V2Ru intermetallic (No. 139) by DFT (r2SCAN) (remark: metallic, and in good metals electrons carry most of the heat) → B/G ratio 2.23, longitudinal sound velocity vL 6.89 km/s, S-wave velocity VS 3.65 km/s, average sound velocity 4.08 km/s, θ_Debye 514 K, κL,min 1.4 W/m-K